Formula & Functional & Remark & Reaction energy (each species adsorbed separately) [eV] \\
\hline
elementary step cyclo[C(C(CH$_{3}$)$_{2}$)CHCHC(CH$_{3}$)CHCH]* + O* -> cyclo[C(C(CH$_{2}$)(CH$_{3}$))CHCHC(CH$_{3}$)CHCH]* + OH* on the Ru(10-11) surface & r2SCAN+rVV10//rev-vdW-DF2 & not checked against measurements & -0.16 \\
reaction Ti(Cp)* → Ti(cyclo[CCHCHCHCH])* + H* on Al-terminated γ-TiAl(110) & rev-vdW-DF2 & this method puts whole depositions too far uphill & 0.28 \\